DFT results

hybrid DFT (HSE06) gives ordered Zn0.75Cd0.25P2 in P1, No. 1 (remark: doubtful: it includes the strain energy of another functional's geometry) an energy of mixing from CdP2 and ZnP2 in the Pna21 structure of 9.957 meV/atom.